Simulation summary

Compound, Space group, Functional, Lowest Γ-point phonon frequency excluding acoustic modes (imaginary reported as negative) [cm-1]
Ta2C, P-31m, HSE06, 119.6